| Compound | Space group | Theory | Remark | Result |
|---|---|---|---|---|
| Ca2V(HPO4)2(PO4)·H2O | C2/c | r2SCAN+U | - | mean local plus induced spin moment per V atom 2 μ_B |
| As2FeRuSr | I-4m2, tetragonal | r2SCAN | - | mean local plus induced spin moment per Fe atom 2.62 μ_B |
| CrZrSnO6 | P42nm | r2SCAN+U | - | mean local plus induced spin moment per Cr atom 2 μ_B |
| A15 Cr3Ir | - | r2SCAN | - | mean local plus induced spin moment per Cr atom 2.14 μ_B |
| BaYMnS4 | P-1 | r2SCAN | Some of its fitted couplings may be false, so none of these values can be relied on | mean local plus induced spin moment per Mn atom 4 μ_B |
| LaPt2 | P6/mmm | r2SCAN | - | mean local plus induced spin moment per Pt atom 0.15 μ_B |
| KCrP2S7 | C2 | r2SCAN | - | mean local plus induced spin moment per Cr atom 3 μ_B |
| CrMg2N3 | Cmc21, orthorhombic | r2SCAN | - | mean local plus induced spin moment per Cr atom 1 μ_B |